Compound & Symmetry & Case & Method & Remark & Result \\
\hline
Ti$_{8}$AgPdZn$_{2}$ & I4/mmm & - & r2SCAN+D3(BJ) & - & volume per atom 15.9 Å3/atom \\
(10$\bar{1}$0)-oriented Ti$_{6}$Pb$_{2}$O surface & P$\bar{3}$m1 & 10.3 Å film & HSE06 & - & E$_{vac}$ − E$_{F}$ 4.05 eV \\
NaMg$_{2}$AlS$_{4}$ & I$\bar{4}$2m & - & PBEsol & doubtful & hole effective mass m$_{h}$* harmonically averaged over directions 1.745 m_0 \\
(100)-oriented Y$_{2}$Pt$_{2}$In surface & P4/mbm & 11.5 Å film & r2SCAN & - & E$_{vac}$ − E$_{F}$ 3.19 eV \\
(110)-oriented CoPtCuAl$_{5}$ surface & P4mm & 10.0 Å film & HSE12s & - & net magnetic moment μ 0.17 μB/atom \\
Ba$_{2}$CoZnN & P4/mmm & iridium at the cobalt position (Ir$_{\mathrm{Co}}$), 1 in 6 & LDA & doubtful: it includes the strain energy of another functional's geometry & ΔE$_{sub}$ -0.40 eV \\
Sr$_{4}$IrO$_{6}$ & R$\bar{3}$c & - & BEEF-vdW & - & largest single-site spin moment (m$_{max}$) 0.590 Bohr magnetons \\
Zr$_{4}$TiIn$_{5}$ & P4/mmm & - & r2SCAN & - & N(E) within ~0.2 eV of E$_{F}$ 0.625 states/eV per atom \\
YSc$_{2}$Al$_{3}$N$_{6}$ & P$\bar{3}$m1 & neutral aluminum-on-yttrium antisite defect (Al$_{\mathrm{Y}}$), 48-atom cell & optB88-vdW & - & theoretical maximum bandgap in the neighbourhood of the Fermi energy 0.348 eV; theoretical ε(lowest unoccupied) − ε(highest occupied) 0.348 eV \\
Pd2Au2Al & I4/mmm & (101) surface, 8.6 Å film & LDA & - & E$_{vac}$ − E$_{F}$ 4.73 eV \\
La$_{3}$Pd$_{6}$Zn$_{2}$Al & - & (10$\bar{1}$0)-oriented slab, about 10 Å thick (on the ordered crystal's own axes), with Ce for the outermost La & PBEsol & doubtful: the cells may differ in a second way, such as a distortion that only some of them made, so their differences needn't come from the stated change & mean distance to the closest neighbouring atom 2.593 Å; geometric thickness (center to center of the outermost atoms) 7.768 Å; first-neighbor distance from a substitutional site to the film's host atoms 2.830 Å \\
RbNa$_{2}$SbO$_{4}$ & I$\bar{4}$2m & - & MACE-MPA-0 (machine-learned potential) & - & volume per atom 17.9 Å3/atom \\
Ba6NO3F2 & C2/m & (010) surface, 5.9 Å film & vdW-DF3-opt2 & - & N(E) within ~0.2 eV of E$_{F}$ 0.349 states/eV per atom \\
(11$\bar{2}$0)-oriented MgZnS$_{2}$ surface & P3m1 & 9.7 Å film & HSE06 & - & E$_{vac}$ − E$_{VBM}$ 6.93 eV \\
SrZrSe$_{3}$ & Pnma & - & PET-OMAD-S (machine-learned potential) & - & volume per atom 24.9 Å3/atom \\
CuSbTe & P213 & - & PBEsol & - & N(E) within ~0.4 eV of E$_{F}$ 0.459 states/eV per atom \\
CoPd2Pt & R3m & - & PBEsol & - & volume per atom 13.8 Å3/atom \\
HgGeSb2 & I-42d & (110) surface, 9.0 Å film & r2SCAN & - & mean distance to the closest neighbouring atom 2.663 Å; extent of the slab's atomic coordinates along the surface normal 7.748 Å; shortest interatomic distance 2.566 Å \\
BaSrTl2I6 & R3 & - & SCAN0 & - & theoretical maximum bandgap in the neighbourhood of the Fermi energy 5.259 eV; theoretical ε(lowest unoccupied) − ε(highest occupied) 5.259 eV \\
RbAgAu$_{2}$Se$_{2}$ & C2/m & - & PBEsol & - & hole effective mass m$_{h}$* harmonically averaged over directions 0.400 m_0; G$_{VRH}$ 7.74 GPa; Hill-averaged Young's modulus 19.75 GPa; largest normal-mode wavenumber at the simulation cell's Brillouin-zone center 253.9 cm^-1; mixing enthalpy with respect to P$\bar{3}$m1 RbAg$_{3}$Se$_{2}$ and P$\bar{3}$m1 RbAu$_{3}$Se$_{2}$ -13.62 meV per atom; isotropic Poisson ratio (VRH) 0.275 \\
Na$_{2}$NiO$_{2}$ & Immm & under -0.5% of biaxial strain in the (100) plane (on the ordered crystal's own axes) & HSE06 & - & theoretical maximum bandgap in the neighbourhood of the Fermi energy 3.270 eV; theoretical ε(lowest unoccupied) − ε(highest occupied) 3.270 eV \\
Mo$_{4}$Cr$_{9}$ & R$\bar{3}$m & - & HSE06 & - & ΔH$_{f}$ 0.93 eV per atom \\
NiCu$_{2}$Al & P4/mmm & zinc at the aluminum position (Zn$_{\mathrm{Al}}$), 25% Zn & LDA & - & N(E) within ~0.4 eV of E$_{F}$ 0.374 states/eV per atom \\
HfZr2PtTe8 & P3m1 & neutral Te vacancy (site 3 of 8), 36-atom cell, from the pure elements & PET-MAD-S 1.6 (machine-learned potential) & doubtful: it includes the strain energy of another functional's geometry & E$_{form}$ 2.42 eV \\